Simulation summary

[r2SCAN+U] Ba2CrPuO6 (Fm-3m): energy above the hull (EAH) = 10 meV atom⁻¹, theoretical density = 7.77 g cm⁻³
[r2SCAN meta-GGA] La4AgC (C2/c): color coordinate L* = 77, CIE a* = -1, CIELAB b* (+ yellow, − blue) = 5, C* value in CIELAB color space = 5
[r2SCAN+U] MgNi2WO6 (R3): avg. Bader vol. (Mg) = 4.7 Å^3, avg. Bader vol. (Ni) = 8.9 Å^3, avg. Bader vol. (W) = 8.5 Å^3, avg. Bader vol. (O) = 12.2 Å^3
[r2SCAN meta-GGA] ZrMnGe (P4/nmm): unscreened free-carrier plasma energy ħω_p = 3.59 eV, smallest eigenvalue of the unscreened plasma frequency tensor = 2.93 eV, lowest plasmon energy = 17.20 eV, total solar absorptance of an opaque surface = 48 %, daylight transmission at 10 nm thickness = 27 %, hyperbolic bandwidth = 0.00 eV
[r2SCAN meta-GGA] NbV2Ru3 (Pmma): principal EFG component Vzz at the Nb site = 2.12 ×10²¹ V/m², (Vxx − Vyy)/Vzz at the Nb site = 0.68, Nb quadrupolar coupling constant CQ (absolute value) = 16.4 MHz, maximum niobium nuclear quadrupole resonance (NQR) frequency = 2.63 MHz, principal EFG component Vzz at the V site = -1.00 ×10²¹ V/m², (Vxx − Vyy)/Vzz at the V site = 0.81
[r2SCAN meta-GGA] Nb2NiS4 (Pnnm): elastic stiffness C11 = 223 GPa, elastic stiffness C12 = 48.9 GPa, elastic stiffness C13 = 68.9 GPa, elastic stiffness C22 = 164 GPa, elastic stiffness C23 = 55.6 GPa, elastic stiffness C33 = 230 GPa
[r2SCAN+rVV10 shifted to the HSE06 gap] CuV2F12 (P-1): energy at which direct absorption first reaches 1 per micrometre = 3.51 eV, calculated blueshift of the absorption onset from the bandgap = 0.02 eV, energy at which direct absorption first reaches 10 per micrometre = 3.82 eV, direct optical absorption coefficient α at λ = 589 nm = 0.00 per μm, maximum theoretical PV efficiency for a 0.5-micrometer-thick absorber (direct absorption only) = 1.1 %
[r2SCAN meta-GGA] Ti2Co2BiSb (Pm), 121Sb Mössbauer spectroscopy: ⟨δ⟩ relative to InSb = 3.03 mm/s
[r2SCAN+rVV10] C18H14Cl4CuN4O10 (P-1): principal EFG component Vzz at the Cu site = -18.9 ×10²¹ V/m², (Vxx − Vyy)/Vzz at the Cu site = 0.53, Cu quadrupolar coupling constant CQ (absolute value) = 101 MHz, maximum copper nuclear quadrupole resonance (NQR) frequency = 52.6 MHz
[r2SCAN meta-GGA] Sr5Mg4Ag (P4/mmm): plasma energy = 4.23 eV, vF,rms = 5.17 ×10⁵ m/s, interconnect figure of merit ρλ = 16.6 ×10⁻¹⁶ Ω m², plasma frequency along the direction where it is lowest = 4.05 eV, maximum plasma frequency = 4.31 eV, figure of merit ρλ along the optimal transport axis = 15.9 ×10⁻¹⁶ Ω m²
[r2SCAN+rVV10] Sr2CaZn2Ge2 (R-3m): absorption cross section per unit volume of a small sphere in water from 400 to 700 nm = 19 μm²/μm³, absorption cross section per unit volume of a small sphere in water from 700 to 1350 nm = 5.6 μm²/μm³
[r2SCAN meta-GGA] ZrAgZnSn (Pmmm): number of 5s electrons per tin atom in filled states = 1.5, occupied Sn 5s band center relative to the Fermi level = -8.01 eV, number of 5p electrons per tin atom in filled states = 3.1, occupied Sn 5p band center relative to the Fermi level = -3.38 eV
[r2SCAN+U] CaCe3V4O16 (P-4m2): average volume per atom = 14.2 Å3/atom
[r2SCAN+rVV10] C13H17N3O (P2_1): average volume per atom = 8.5 Å3/atom
[r2SCAN meta-GGA] CuCoTiS4 (Imma): principal EFG component Vzz at the Cu site = -2.28 ×10²¹ V/m², (Vxx − Vyy)/Vzz at the Cu site = 0.83, Cu quadrupolar coupling constant CQ (absolute value) = 12.1 MHz, maximum copper nuclear quadrupole resonance (NQR) frequency = 6.71 MHz, principal EFG component Vzz at the Co site = -0.73 ×10²¹ V/m², (Vxx − Vyy)/Vzz at the Co site = 0.19
[r2SCAN meta-GGA] Sr2CuAu4Ga3 (P-4m2): Bader partial charge averaged over Sr sites = 1.45 e, Bader partial charge averaged over Cu sites = 0.05 e, Bader partial charge averaged over Au sites = -1.00 e, Bader partial charge averaged over Ga sites = 0.35 e
[r2SCAN+rVV10] Eu5Sn2As6 (Pbam): Eu 5d projected DOS at the Fermi level (states/eV per Eu atom) = 0.075, Eu 4f projected DOS at the Fermi level (states/eV per Eu atom) = 0.35, Sn 5s projected DOS at the Fermi level (states/eV per Sn atom) = 0.056, Sn 5p projected DOS at the Fermi level (states/eV per Sn atom) = 0.051, As 4s projected DOS at the Fermi level (states/eV per As atom) = 0.009, As 4p projected DOS at the Fermi level (states/eV per As atom) = 0.066
[r2SCAN+rVV10] K2CaZrSe4 (P2/m): Zr quadrupolar coupling constant CQ (absolute value) = 27.6 MHz, maximum zirconium nuclear quadrupole resonance (NQR) frequency = 8.23 MHz
[r2SCAN meta-GGA] CsC2N5 (C2/c): DOS effective mass md* of the conduction band = 6.6 m_0, CB effective density of states at 300 K = 4.3e+20 cm⁻³, gap to the next-higher conduction band = 0.17 eV, mh = 7.8 m_0, hole density-of-states effective mass = 9.4 m_0, valence band effective density of states Nv at 300 K = 7.3e+20 cm⁻³
[r2SCAN+rVV10] Na2SmBiSe4 (P2/m) (remark: 4f levels left out): energy above the hull (EAH) = 2 meV atom⁻¹, theoretical density = 5.70 g cm⁻³, ΔHf (incl. SOC) = -1.380 eV per atom
[r2SCAN meta-GGA] CuScF5 (C2/c): Cu–F nearest-neighbor distance = 1.87 angstrom, Sc–F nearest-neighbor distance = 2.00 angstrom
[r2SCAN meta-GGA] SrLaAg2Ge2 (P-3m1): formation energy = -0.60 eV per atom
[r2SCAN meta-GGA] Ba2SrMoO6 (I4/m): energy offset between the first and second valence bands = 0.04 eV
[r2SCAN+rVV10 shifted to the HSE06 gap] Ca3Y3AgTe8 (R-3m): index of refraction at 589 nm for light polarized perpendicular to the c-axis = 3.23, c-axis refractive index at 589 nm = 3.08
[r2SCAN+U] Fr2V3O8 (P4bm): μ_0M_s = 0.046 T
[r2SCAN meta-GGA] Sc8Ru2Sn (Imm2): unscreened free-carrier plasma energy ħω_p = 1.53 eV, smallest eigenvalue of the unscreened plasma frequency tensor = 1.18 eV, lowest plasmon energy = 13.16 eV, total solar absorptance of an opaque surface = 48 %, daylight transmission at 10 nm thickness = 24 %, hyperbolic bandwidth = 0.00 eV
[r2SCAN+rVV10] NaMgSnCl6 (P-31c): average volume per atom = 24.8 Å3/atom
[r2SCAN meta-GGA] ScRu2IrC (P4/mmm): color coordinate L* = 77, CIE a* = -1, CIELAB b* (+ yellow, − blue) = -5, C* value in CIELAB color space = 5
[r2SCAN+U+rVV10] (NH4)3KCu2Cl8·4H2O (P-4): avg. Bader vol. (K) = 20.9 Å^3, avg. Bader vol. (Cu) = 10.4 Å^3, avg. Bader vol. (O) = 16.6 Å^3, avg. Bader vol. (N) = 14.6 Å^3, avg. Bader vol. (H) = 2.4 Å^3, avg. Bader vol. (Cl) = 29.7 Å^3
[r2SCAN meta-GGA] AlOF (P41212): Bader partial charge averaged over Al sites = 2.60 e, Bader partial charge averaged over O sites = -1.69 e, Bader partial charge averaged over F sites = -0.91 e
[r2SCAN meta-GGA] AgZn3Al4 (C2/m): elastic stiffness C44 = 36.0 GPa, elastic stiffness C55 = 28.2 GPa, elastic stiffness C66 = 14.5 GPa, elastic stiffness C15 = -0.4 GPa, elastic stiffness C25 = 3.7 GPa, elastic stiffness C35 = -8.0 GPa
[r2SCAN meta-GGA] Ti6Nb2Al (C2/m): elastic stiffness C44 = 72.2 GPa, elastic stiffness C55 = 48.4 GPa, elastic stiffness C66 = 71.1 GPa, elastic stiffness C15 = 8.3 GPa, elastic stiffness C25 = -10.8 GPa, elastic stiffness C35 = 2.4 GPa